Computed values

formula; case; theory; remark; ⁷¹Ga quadrupolar coupling constant C_Q [MHz]; EFG asymmetry parameter η
amorphous phase of InGaZnO4 (3 K/ps quench); Ga atom (bonded to 4 O at 1.80 to 1.89 Å), quenched structure 2, no defects; r²SCAN; "such values missed their lab check; a learned potential made the glass"; 19.1; 0.64